| Crystal | Theory | Remark | Migration barrier of the pair of substitutional Ge and a vacancy on Au sites (along [001]) [eV] | Migration barrier of the pair of substitutional Ge and a vacancy on Au sites (along [1-30]) [eV] | Migration barrier of the Ge interstitial or interstitialcy (along [001]) [eV] | Migration barrier of the Ge interstitial or interstitialcy (along [1-30]) [eV] |
|---|---|---|---|---|---|---|
| grain boundary diffusion of Ge along the Σ5 (310)[001] symmetric tilt grain boundary in fcc Au | r²SCAN | this method missed its lab check | 0.56 | 0.56 | 0.43 | 0.83 |